BaN4P2 [I-4m2] was studied in DFT (r2SCAN), where its incompressibility equals 93 GPa. Ni2SiY [P6_3/mmc] was studied in DFT (r2SCAN), where its incompressibility equals 122 GPa. Within DFT (PBE), CFe2SiSm [Cmcm] (non-spin-polarized) is found to have an incompressibility of 169 GPa. PrSbTeTh [F-43m] was studied in r2SCAN+rVV10, where its incompressibility equals 77 GPa. CdCu2HfSe4 [I-42m] was studied in DFT (r2SCAN), where its incompressibility equals 63 GPa. AgCl2Cs [Pa-3] was studied in DFT (r2SCAN), where its incompressibility equals 8 GPa. Ba2Cd(BO3)2 [C2/m] was studied in DFT (r2SCAN), where its incompressibility equals 88 GPa. Within DFT (r2SCAN), B6GdSc2 [P6/mmm] is found to have an incompressibility of 180 GPa. Within DFT (r2SCAN), AgCoCs2I6 [Fm-3m] (non-spin-polarized) is found to have an incompressibility of 24 GPa. Within DFT (r2SCAN), CuSnY [P6_3/mmc] is found to have an incompressibility of 80 GPa. RhRuSbSc [P4/nmm] was studied in DFT (r2SCAN), where its incompressibility equals 184 GPa. CoHO2 [Pmn2_1] (non-spin-polarized) was studied in DFT (r2SCAN), where its incompressibility equals 229 GPa.